Relaxed structures from a DFT study of these cases:
- N on O's site with added H near the interface of amorphous Al2O3 on β-Ga2O3(-201)
- N on O's site near the interface of amorphous Al2O3 on β-Ga2O3(-201)

They can include metastable forms and reference structures, such as a clean host or a free molecule. Learned potentials proposed many of the starting structures, and made any amorphous part.

A periodic cell (Al48Ga60HNO161, charge +1, net moment 1 μB), relaxed in r2SCAN:
271
Lattice="10.5862 0 0 0.3246 10.5813 0 0 0 25.3893" pbc="T T T"
Al 0.457 9.924 0.034
Ga 5.965 8.677 0.131
Ga 3.675 6.653 0.218
Ga 7.828 0.138 0.429
Ga 9.876 2.248 0.354
Ga 1.688 4.227 0.45
O 3.378 4.85 0.818
O 5.445 6.938 0.787
O 7.603 9.068 1.036
O 0.983 2.663 1.091
O 0.395 5.507 1.077
O 4.76 9.947 1.103
O 9.589 0.463 1.184
O 3.88 1.906 1.238
O 6.207 4.012 1.156
O 8.386 6.129 1.166
O 6.65 1.429 1.262
O 2.608 7.688 1.283
O 10.487 8.486 1.311
O 1.847 10.423 1.315
O 8.819 3.382 1.415
Ga 6.462 5.88 2.017
Ga 4.345 3.757 2.083
Ga 2.08 1.595 2.232
Ga 1.041 7.181 2.244
Ga 8.694 8.018 2.186
Ga 3.213 9.27 2.165
Ga 5.071 0.789 2.417
Ga 7.275 2.895 2.48
Ga 9.388 4.94 2.481
Ga 10.846 10.108 2.633
O 4.946 5.303 3.124
O 2.77 3.206 3.163
O 7.127 7.354 3.156
O 3.321 0.382 3.296
O 5.512 2.522 3.332
O 9.902 6.711 3.26
O 7.673 4.633 3.36
O 2.078 6.03 3.429
O 4.293 8.186 3.415
O 1.494 8.827 3.407
O 0.634 1.07 3.493
O 9.263 9.44 3.459
O 6.46 10.254 3.508
O 8.33 1.763 3.602
O 10.528 3.926 3.578
Ga 3.793 6.492 3.947
Ga 5.994 8.531 4.007
Ga 10.015 2.26 4.15
Ga 1.668 4.355 4.066
Ga 7.799 0.098 4.153
Ga 3.206 0.528 5.149
Ga 9.77 6.886 5.128
Ga 5.396 2.651 5.187
Ga 7.577 4.769 5.206
Ga 1.396 8.958 5.244
O 4.907 0.966 5.719
O 9.279 5.213 5.734
O 3.081 9.439 5.749
O 7.089 3.086 5.76
O 0.86 7.287 5.752
O 4.245 3.848 5.938
O 1.509 4.497 5.933
O 6.428 5.969 5.936
O 3.685 6.61 5.857
O 5.883 8.712 5.892
O 7.701 0.263 5.996
O 2.075 1.724 5.959
O 9.883 2.392 6.002
O 8.628 8.058 5.952
O 10.809 10.169 5.984
Ga 4.875 5.39 6.93
Ga 1.923 6.234 6.945
Ga 7.073 7.489 6.949
Ga 4.124 8.353 6.921
Ga 0.518 1.141 6.98
Ga 8.126 2.033 7.018
Ga 2.696 3.262 6.959
Ga 10.306 4.15 6.982
Ga 9.248 9.597 6.979
Ga 6.276 10.487 6.961
O 2.555 7.777 7.948
O 9.329 0.777 8.014
O 6.565 1.45 8.009
O 0.94 2.914 7.987
O 8.759 3.576 8.026
O 3.133 5.034 7.979
O 0.374 5.66 8.018
O 5.305 7.132 7.966
O 7.483 9.234 7.986
O 4.742 9.889 7.967
O 1.563 0.07 8.203
O 3.735 2.206 8.198
O 5.916 4.343 8.213
O 8.098 6.429 8.222
O 10.272 8.545 8.24
Ga 3.267 0.51 8.722
Ga 1.405 8.96 8.735
Ga 5.417 2.667 8.751
Ga 7.604 4.762 8.818
Ga 9.794 6.857 8.773
Ga 0.822 3.063 9.836
Ga 3.014 5.183 9.839
Ga 5.213 7.266 9.824
Ga 7.37 9.371 9.836
Ga 9.226 0.922 9.87
O 0.343 1.37 10.37
O 2.518 3.506 10.398
O 4.701 5.613 10.442
O 6.895 7.701 10.435
O 9.026 9.848 10.488
O 5.872 0.011 10.556
O 3.151 0.656 10.586
O 8.083 2.147 10.622
O 5.315 2.805 10.629
O 1.858 6.373 10.643
O 4.056 8.457 10.604
O 1.286 9.092 10.596
O 10.27 4.212 10.713
O 7.515 4.898 10.687
O 9.688 6.999 10.654
Ga 1.425 0.286 11.506
Ga 6.482 1.565 11.539
Ga 3.554 2.45 11.639
Ga 2.499 7.896 11.627
Ga 4.687 10.001 11.603
Ga 8.723 3.611 11.729
Ga 5.748 4.56 11.698
Ga 0.291 5.808 11.667
Ga 7.924 6.626 11.697
Ga 10.113 8.736 11.652
O 1.985 1.866 12.591
O 2.923 9.63 12.617
O 10.806 10.267 12.568
O 4.705 1.189 12.675
O 6.974 3.333 12.737
O 4.172 3.988 12.665
O 6.363 6.09 12.718
O 8.581 8.157 12.699
O 9.157 5.399 12.776
O 0.696 7.566 12.791
O 5.75 8.963 12.841
N 7.447 0.535 12.862
O 9.824 2.485 12.934
O 1.378 4.816 12.86
O 3.503 6.92 12.96
Ga 0.9 3.165 13.326
H 8.084 1.121 13.384
Ga 5.215 7.325 13.443
Ga 3.061 5.22 13.468
Ga 7.45 9.351 13.458
Ga 10.267 0.888 13.853
Al 2.801 9.745 14.37
Al 4.644 1.216 14.468
Al 6.899 3.371 14.529
Al 9.141 5.496 14.584
Al 0.525 7.682 14.609
O 1.295 0.405 14.9
O 6.306 1.712 14.921
O 4.426 10.165 14.932
O 8.55 3.884 15.062
O 10.76 6.004 15.122
O 0.723 2.937 15.181
O 5.662 4.501 15.206
O 2.107 8.329 15.169
O 9.104 0.941 15.254
O 3.529 2.331 15.327
O 2.893 5.081 15.273
O 7.983 6.654 15.312
O 5.328 7.372 15.307
O 7.266 9.468 15.302
O 9.932 8.763 15.484
Al 6.395 6.04 15.911
Al 1.863 1.774 15.98
Al 4.053 3.904 16.097
Al 7.216 0.69 16.172
Al 9.602 2.777 16.229
Al 5.534 9.045 16.17
Al 1.345 5.184 16.444
Al 8.386 8.173 16.4
Al 10.243 10.318 16.467
O 5.601 0.147 17.042
O 7.895 2.315 16.992
Al 2.299 8.348 16.979
O 0.083 1.397 17.13
O 10.461 4.186 17.182
O 1.47 6.812 17.337
O 3.92 9.06 17.255
O 8.633 10.278 17.343
O 2.611 4.159 17.415
O 6.891 5.253 17.403
O 6.719 8.08 17.358
O 2.592 1.045 17.489
O 1.016 9.53 17.453
O 5.057 3.513 17.661
O 9.273 7.16 17.713
Al 4.067 0.144 17.914
Al 6.933 3.408 18.084
Al 1.088 0.496 18.3
Al 8.174 5.918 18.388
Al 3.769 4.11 18.722
Al 0.301 7.381 18.721
Al 7.726 0.52 18.932
Al 10.2 4.088 18.922
O 8.442 4.226 18.973
Al 6.596 8.246 19.14
O 6.586 1.907 19.159
O 10.687 5.722 19.567
O 2.071 7.898 19.609
O 4.335 0.435 19.657
O 4.134 5.553 19.656
O 7.456 6.784 19.743
O 4.888 8.331 19.709
O 0.453 2.85 19.847
O 7.498 9.606 19.765
O 9.117 0.676 19.924
O 10.272 8.575 19.918
O 1.152 0.17 19.955
O 3.453 2.922 19.989
Al 3.574 7.167 20.12
Al 5.175 2.065 20.284
Al 1.916 3.055 20.833
Al 4.393 9.704 20.801
Al 10.512 1.257 20.927
Al 1.21 9.093 20.854
Al 9.041 9.574 20.908
O 5.785 3.71 20.957
Al 5.002 5.288 21.342
Al 0.304 5.8 21.324
Al 7.964 6.477 21.422
O 1.643 4.641 21.678
O 9.219 5.217 21.84
O 4.064 6.849 21.799
O 2.893 9.411 21.764
O 8.634 8.011 21.944
O 10.59 10.216 21.928
O 5.381 1.459 21.969
O 1.553 1.806 21.962
O 0.888 7.311 21.998
O 6.38 6.222 22.088
O 5.524 9.303 22.086
O 9.485 2.193 22.244
O 8.131 10.536 22.331
Al 6.143 0.053 22.753
Al 5.591 3.121 22.766
O 4.268 4.388 22.761
Al 5.463 7.629 22.837
Al 8.877 3.716 22.909
Al 9.245 0.635 23.235
Al 2.632 4.743 23.181
O 7.178 3.685 23.487
Al 3.088 9.395 23.56
Al 1.727 1.704 23.689
Al 0.966 7.357 23.736
Al 8.613 8.272 23.699
O 6.901 7.95 23.997
O 3.045 0.515 24.101
O 2.05 3.39 24.159
O 2.177 6.119 24.216
O 9.855 7.022 24.245
O 4.249 8.14 24.189
O 1.512 8.939 24.262
O 0.227 1.012 24.364
O 5.259 2.401 24.407
O 9.745 4.131 24.412
O 9.403 9.713 24.412
O 6.186 10.484 24.505
O 8.254 1.66 24.68
Al 4.477 0.955 25.149
Al 6.807 2.864 25.149
Al 9.578 5.639 25.304

A periodic cell (Al48Ga60HNO161, charge +1, net moment 1 μB), relaxed in r2SCAN:
271
Lattice="10.5862 0 0 0.3246 10.5813 0 0 0 25.3893" pbc="T T T"
Al 0.454 9.928 0.033
Ga 5.959 8.676 0.136
Ga 3.672 6.654 0.229
Ga 9.872 2.247 0.349
Ga 7.816 0.141 0.426
Ga 1.691 4.221 0.467
O 3.38 4.85 0.812
O 5.441 6.936 0.783
O 7.61 9.061 1.018
O 0.984 2.648 1.074
O 0.4 5.5 1.071
O 4.761 9.952 1.1
O 9.585 0.461 1.165
O 3.88 1.907 1.242
O 6.199 4.018 1.164
O 8.388 6.125 1.16
O 6.651 1.436 1.255
O 2.6 7.695 1.277
O 10.486 8.486 1.299
O 1.843 10.423 1.308
O 8.798 3.385 1.386
Ga 6.454 5.878 2.024
Ga 4.341 3.758 2.091
Ga 2.077 1.593 2.237
Ga 8.691 8.017 2.187
Ga 3.209 9.27 2.173
Ga 1.039 7.183 2.251
Ga 5.063 0.789 2.43
Ga 7.269 2.895 2.489
Ga 9.378 4.942 2.484
Ga 10.842 10.106 2.631
O 4.938 5.304 3.127
O 7.121 7.354 3.147
O 2.758 3.21 3.151
O 3.315 0.377 3.299
O 5.506 2.518 3.335
O 9.899 6.711 3.255
O 7.669 4.63 3.359
O 2.078 6.024 3.421
O 4.292 8.178 3.409
O 1.491 8.826 3.403
O 9.258 9.442 3.444
O 0.628 1.07 3.482
O 6.462 10.244 3.496
O 8.334 1.755 3.585
O 10.527 3.916 3.555
Ga 3.787 6.489 3.963
Ga 5.99 8.527 4.016
Ga 1.66 4.354 4.073
Ga 7.796 0.095 4.155
Ga 10.013 2.257 4.153
Ga 9.767 6.875 5.133
Ga 3.204 0.513 5.162
Ga 5.387 2.642 5.198
Ga 7.571 4.762 5.214
Ga 1.394 8.946 5.249
O 4.909 0.948 5.708
O 7.088 3.071 5.743
O 9.281 5.196 5.717
O 0.864 7.269 5.737
O 3.082 9.42 5.743
O 4.234 3.837 5.94
O 1.504 4.481 5.934
O 6.419 5.958 5.939
O 3.677 6.599 5.866
O 8.62 8.05 5.94
O 5.875 8.701 5.895
O 7.698 0.253 5.992
O 2.072 1.713 5.959
O 9.884 2.383 5.996
O 10.805 10.161 5.973
Ga 4.866 5.378 6.943
Ga 4.112 8.344 6.942
Ga 0.518 1.128 6.983
Ga 8.119 2.022 7.012
Ga 2.69 3.247 6.975
Ga 10.303 4.138 6.987
Ga 1.913 6.226 6.959
Ga 7.067 7.481 6.955
Ga 9.248 9.581 6.978
Ga 6.268 10.476 6.97
O 9.334 0.767 7.996
O 6.559 1.438 7.999
O 0.933 2.895 7.995
O 8.745 3.57 8.003
O 3.122 5.016 7.987
O 0.364 5.655 8.002
O 5.293 7.118 7.976
O 2.54 7.773 7.954
O 7.479 9.22 7.98
O 4.727 9.884 7.968
O 1.557 0.058 8.212
O 3.735 2.183 8.204
O 5.91 4.319 8.207
O 8.1 6.418 8.21
O 10.277 8.526 8.228
Ga 3.256 0.496 8.76
Ga 5.415 2.646 8.772
Ga 7.595 4.755 8.806
Ga 9.793 6.843 8.789
Ga 1.397 8.954 8.768
Ga 9.227 0.909 9.845
Ga 5.192 7.241 9.844
Ga 7.369 9.342 9.836
Ga 0.811 3.04 9.855
Ga 3.005 5.142 9.857
O 0.329 1.352 10.413
O 2.515 3.46 10.411
O 4.696 5.574 10.441
O 6.883 7.675 10.427
O 9.033 9.831 10.456
O 6.173 10.548 10.544
O 3.133 0.629 10.62
O 8.07 2.144 10.568
O 5.324 2.758 10.645
O 10.237 4.237 10.628
O 4.023 8.43 10.61
O 1.274 9.083 10.629
O 7.495 4.897 10.672
O 1.849 6.331 10.654
O 9.689 6.988 10.656
Ga 6.524 1.489 11.517
Ga 1.383 0.272 11.62
Ga 4.659 9.974 11.618
Ga 3.554 2.399 11.662
Ga 8.687 3.655 11.66
Ga 5.728 4.522 11.715
Ga 0.283 5.758 11.675
Ga 7.913 6.619 11.707
Ga 2.478 7.862 11.651
Ga 10.113 8.725 11.658
O 10.755 10.265 12.64
O 4.721 1.158 12.703
O 2.008 1.799 12.652
O 6.964 3.335 12.744
O 4.157 3.942 12.677
O 6.349 6.064 12.718
O 8.562 8.15 12.672
O 2.904 9.602 12.666
O 9.743 2.587 12.836
O 9.147 5.411 12.776
O 0.712 7.526 12.775
O 5.689 8.903 12.837
N 7.477 0.516 12.892
O 1.321 4.683 12.856
O 3.478 6.84 12.948
Ga 9.263 0.891 13.321
Ga 0.848 3.004 13.385
Ga 7.391 9.331 13.388
Ga 2.992 5.144 13.45
Ga 5.175 7.263 13.46
H 7.038 1.009 13.67
Al 2.823 9.736 14.429
Al 4.652 1.231 14.491
Al 6.898 3.425 14.53
Al 9.162 5.496 14.594
Al 0.589 7.64 14.581
O 6.3 1.777 15.005
O 4.476 10.175 14.968
O 8.557 3.88 15.099
O 0.209 5.98 15.123
O 2.191 8.238 15.15
O 1.326 0.243 15.163
O 9.115 0.989 15.192
O 0.757 2.92 15.223
O 5.675 4.543 15.237
O 2.898 5.054 15.265
O 8.036 6.679 15.327
O 5.35 7.381 15.313
O 7.286 9.489 15.262
O 3.542 2.323 15.362
O 10.019 8.755 15.397
Al 6.449 6.09 15.938
Al 1.882 1.729 16.006
Al 7.35 0.67 16.107
Al 4.079 3.91 16.103
Al 9.664 2.729 16.207
Al 5.596 9.052 16.156
Al 10.544 10.355 16.15
Al 1.382 5.159 16.436
Al 8.486 8.282 16.407
Al 2.376 8.306 16.942
O 5.718 0.128 17.121
O 0.131 1.371 17.133
O 7.979 2.232 17.088
O 10.505 4.175 17.193
O 8.751 10.186 17.244
O 6.763 8.063 17.34
O 3.979 9.055 17.26
O 2.679 4.17 17.429
O 6.944 5.249 17.407
O 1.544 6.783 17.353
O 2.641 1.042 17.549
O 1.069 9.443 17.467
O 5.123 3.486 17.701
O 9.333 7.198 17.707
Al 4.127 0.141 17.913
Al 6.999 3.41 18.099
Al 1.121 0.427 18.263
Al 8.23 5.947 18.367
Al 7.715 0.479 18.744
Al 3.825 4.107 18.733
Al 0.351 7.436 18.67
Al 10.235 4.117 18.921
O 8.481 4.251 18.99
Al 6.614 8.246 19.111
O 6.663 1.896 19.218
O 10.7 5.771 19.563
O 4.372 0.443 19.669
O 4.16 5.562 19.665
O 7.492 6.802 19.729
O 2.066 7.915 19.653
O 4.909 8.333 19.712
O 7.541 9.613 19.714
O 1.08 0.194 19.945
O 9.119 0.72 19.873
O 0.462 2.891 19.889
O 10.257 8.634 19.914
O 3.482 2.937 20.016
Al 3.585 7.174 20.12
Al 5.207 2.069 20.297
Al 1.945 3.095 20.842
Al 4.415 9.709 20.799
Al 1.209 9.102 20.887
Al 8.994 9.553 20.938
Al 10.569 1.31 20.962
O 5.809 3.718 20.971
Al 5.013 5.296 21.343
Al 0.316 5.826 21.314
Al 7.969 6.479 21.406
O 1.66 4.679 21.687
O 9.232 5.235 21.839
O 4.066 6.864 21.804
O 2.898 9.453 21.761
O 10.568 10.25 21.911
O 5.377 1.474 21.987
O 1.563 1.832 21.968
O 0.862 7.358 21.995
O 8.626 8.018 21.956
O 6.387 6.237 22.076
O 5.542 9.311 22.085
O 9.466 2.202 22.207
O 8.122 10.574 22.285
Al 6.14 0.071 22.757
Al 5.598 3.134 22.779
O 4.278 4.403 22.765
Al 5.465 7.638 22.838
Al 8.876 3.736 22.899
Al 9.235 0.641 23.234
Al 2.645 4.765 23.193
O 7.186 3.702 23.496
Al 3.096 9.414 23.565
Al 1.737 1.72 23.704
Al 0.967 7.372 23.741
Al 8.611 8.247 23.726
O 6.898 7.944 24
O 3.054 0.532 24.106
O 2.056 3.408 24.159
O 2.188 6.147 24.208
O 9.861 7.011 24.246
O 4.255 8.163 24.187
O 1.511 8.959 24.249
O 0.222 1.023 24.343
O 5.27 2.412 24.417
O 9.757 4.124 24.396
O 9.398 9.711 24.385
O 6.2 10.49 24.506
O 8.253 1.654 24.658
Al 4.49 0.964 25.161
Al 6.818 2.876 25.164
Al 9.584 5.624 25.307

A periodic cell (Al48Ga60HNO161, charge +1, net moment 1 μB), relaxed in r2SCAN:
271
Lattice="10.5862 0 0 0.3246 10.5813 0 0 0 25.3893" pbc="T T T"
Al 0.472 9.929 0.032
Ga 5.982 8.676 0.128
Ga 3.691 6.654 0.219
Ga 9.89 2.252 0.349
Ga 7.84 0.139 0.424
Ga 1.701 4.232 0.442
O 3.388 4.854 0.826
O 5.458 6.94 0.793
O 7.613 9.074 1.044
O 0.995 2.67 1.091
O 0.408 5.512 1.077
O 4.774 9.949 1.106
O 9.602 0.467 1.184
O 3.891 1.909 1.238
O 6.216 4.015 1.158
O 8.399 6.132 1.164
O 6.662 1.429 1.266
O 2.622 7.688 1.287
O 10.499 8.489 1.313
O 1.859 10.427 1.317
O 8.827 3.383 1.413
Ga 6.471 5.879 2.02
Ga 4.353 3.758 2.085
Ga 2.09 1.599 2.23
Ga 1.05 7.182 2.242
Ga 8.703 8.021 2.185
Ga 3.225 9.273 2.163
Ga 5.081 0.79 2.416
Ga 7.282 2.895 2.477
Ga 9.396 4.943 2.475
Ga 10.854 10.11 2.63
O 4.953 5.305 3.133
O 2.778 3.205 3.171
O 7.136 7.356 3.163
O 3.329 0.384 3.298
O 5.516 2.525 3.332
O 9.906 6.714 3.259
O 7.677 4.637 3.354
O 2.08 6.032 3.435
O 4.296 8.191 3.423
O 1.501 8.829 3.409
O 0.643 1.073 3.496
O 9.273 9.443 3.462
O 6.464 10.258 3.516
O 8.335 1.768 3.605
O 10.531 3.931 3.579
Ga 3.795 6.495 3.947
Ga 6 8.535 4.007
Ga 10.021 2.263 4.146
Ga 1.672 4.356 4.068
Ga 7.806 0.101 4.151
Ga 3.203 0.531 5.149
Ga 9.761 6.892 5.124
Ga 5.385 2.659 5.184
Ga 7.567 4.78 5.196
Ga 1.392 8.96 5.243
O 4.9 0.975 5.724
O 9.268 5.221 5.733
O 7.078 3.098 5.757
O 0.849 7.293 5.756
O 3.07 9.448 5.763
O 4.228 3.851 5.935
O 1.497 4.494 5.938
O 6.418 5.973 5.941
O 3.671 6.616 5.862
O 8.62 8.069 5.946
O 5.873 8.722 5.896
O 7.7 0.272 5.996
O 2.073 1.722 5.97
O 9.88 2.397 6
O 10.807 10.172 5.991
Ga 4.855 5.396 6.924
Ga 1.907 6.241 6.949
Ga 7.06 7.506 6.942
Ga 4.109 8.36 6.93
Ga 0.516 1.142 6.978
Ga 8.117 2.039 7.002
Ga 2.689 3.262 6.967
Ga 10.299 4.154 6.977
Ga 9.242 9.598 6.977
Ga 6.266 10.495 6.963
O 9.329 0.788 8.008
O 6.564 1.454 8.011
O 0.925 2.907 7.997
O 8.742 3.585 8.016
O 3.111 5.033 7.982
O 0.359 5.665 8.015
O 5.287 7.137 7.967
O 2.537 7.786 7.96
O 7.474 9.248 7.987
O 4.73 9.896 7.979
O 1.539 0.089 8.244
O 3.726 2.206 8.214
O 5.884 4.339 8.201
O 8.09 6.454 8.207
O 10.262 8.556 8.25
Ga 3.254 0.512 8.747
Ga 5.413 2.659 8.767
Ga 7.571 4.789 8.751
Ga 9.787 6.863 8.779
Ga 1.393 8.97 8.76
Ga 9.21 0.927 9.847
Ga 0.81 3.05 9.843
Ga 2.985 5.171 9.841
Ga 5.176 7.277 9.825
Ga 7.346 9.39 9.836
O 2.5 3.49 10.412
O 4.671 5.614 10.431
O 6.863 7.716 10.418
O 0.288 1.398 10.475
O 9.007 9.864 10.494
O 5.85 0.018 10.576
O 3.124 0.652 10.614
O 8.069 2.149 10.621
O 5.311 2.798 10.641
O 7.465 4.938 10.628
O 4.008 8.459 10.604
O 1.257 9.101 10.629
O 10.24 4.23 10.659
O 1.832 6.351 10.664
O 9.674 7.004 10.653
Ga 1.389 0.272 11.597
Ga 6.478 1.554 11.609
Ga 3.551 2.424 11.639
Ga 8.636 3.717 11.556
Ga 4.655 9.993 11.616
Ga 5.695 4.563 11.69
Ga 0.273 5.783 11.683
Ga 7.89 6.663 11.684
Ga 2.471 7.884 11.651
Ga 10.1 8.733 11.661
O 2.002 1.809 12.629
O 10.762 10.287 12.638
O 4.717 1.185 12.694
O 6.958 3.347 12.712
O 4.144 3.967 12.667
O 9.128 5.422 12.747
O 6.337 6.082 12.696
O 8.548 8.165 12.682
O 2.889 9.618 12.661
N 7.521 0.476 12.829
O 0.693 7.543 12.786
O 5.686 8.912 12.824
O 1.32 4.701 12.864
O 3.472 6.866 12.947
O 9.691 2.672 13.002
Ga 9.261 0.827 13.389
Ga 0.952 3.022 13.432
Ga 7.367 9.336 13.428
Ga 2.997 5.176 13.459
Ga 5.171 7.28 13.464
H 9.234 3.16 13.81
Al 2.802 9.737 14.433
Al 4.672 1.201 14.494
Al 6.862 3.388 14.507
Al 9.15 5.549 14.563
Al 0.578 7.657 14.606
O 6.335 1.728 14.919
O 8.615 3.837 14.931
O 4.463 10.148 14.927
O 0.195 5.984 15.108
O 1.318 0.263 15.152
O 9.133 0.998 15.209
O 0.772 2.925 15.243
O 5.686 4.532 15.214
O 2.177 8.246 15.165
O 2.895 5.05 15.266
O 8.015 6.675 15.311
O 5.339 7.376 15.311
O 7.28 9.481 15.274
O 3.552 2.309 15.352
O 9.997 8.769 15.408
Al 6.438 6.089 15.939
Al 1.893 1.715 16.034
Al 7.303 0.688 16.137
Al 4.072 3.899 16.109
Al 5.568 9.058 16.166
Al 10.525 10.356 16.201
Al 9.68 2.714 16.273
Al 8.466 8.3 16.44
Al 1.37 5.16 16.451
O 5.648 0.152 17.038
O 7.962 2.329 16.986
Al 2.357 8.313 16.977
O 0.125 1.382 17.152
O 10.473 4.179 17.19
O 1.513 6.783 17.339
O 6.752 8.075 17.343
O 3.967 9.056 17.256
O 8.723 10.234 17.255
O 2.652 4.157 17.427
O 6.966 5.242 17.384
O 1.059 9.47 17.459
O 2.625 1.04 17.564
O 5.104 3.521 17.663
O 9.321 7.193 17.704
Al 4.112 0.141 17.926
Al 6.986 3.408 18.091
Al 1.099 0.431 18.314
Al 8.237 5.931 18.374
Al 3.814 4.101 18.731
Al 0.343 7.411 18.704
Al 7.799 0.493 18.866
Al 10.229 4.091 18.936
O 8.476 4.236 18.991
O 6.647 1.893 19.143
Al 6.628 8.241 19.127
O 10.711 5.735 19.559
O 2.109 7.891 19.616
O 4.395 0.426 19.669
O 4.179 5.549 19.659
O 7.493 6.782 19.727
O 4.926 8.323 19.714
O 7.551 9.598 19.727
O 9.16 0.668 19.906
O 0.484 2.853 19.856
O 10.31 8.571 19.93
O 1.185 0.154 19.976
O 3.498 2.917 19.999
Al 3.611 7.16 20.125
Al 5.237 2.051 20.277
Al 1.955 3.051 20.83
Al 4.426 9.698 20.804
Al 10.543 1.256 20.924
Al 1.242 9.083 20.867
Al 9.072 9.577 20.895
O 5.831 3.703 20.955
Al 5.042 5.281 21.339
Al 0.339 5.807 21.314
Al 7.998 6.476 21.407
O 1.678 4.645 21.671
O 9.255 5.22 21.839
O 4.096 6.841 21.805
O 2.928 9.405 21.773
O 8.658 8.011 21.937
O 10.614 10.218 21.936
O 5.419 1.458 21.972
O 1.581 1.808 21.964
O 0.92 7.314 22.002
O 6.416 6.222 22.08
O 5.558 9.297 22.088
O 9.508 2.193 22.242
O 8.157 10.532 22.325
Al 6.172 0.05 22.754
Al 5.622 3.117 22.762
O 4.3 4.383 22.756
Al 5.493 7.624 22.835
Al 8.905 3.719 22.903
Al 9.269 0.633 23.228
Al 2.663 4.745 23.174
O 7.204 3.691 23.489
Al 3.113 9.396 23.566
Al 1.749 1.707 23.689
Al 0.991 7.358 23.739
Al 8.636 8.274 23.689
O 6.927 7.946 24.001
O 3.067 0.517 24.106
O 2.074 3.395 24.157
O 2.204 6.118 24.218
O 9.879 7.026 24.243
O 4.277 8.142 24.194
O 1.535 8.94 24.268
O 0.247 1.016 24.366
O 5.283 2.404 24.407
O 9.767 4.131 24.415
O 9.421 9.715 24.413
O 6.21 10.484 24.508
O 8.269 1.661 24.68
Al 4.5 0.961 25.149
Al 6.829 2.872 25.148
Al 9.593 5.644 25.301
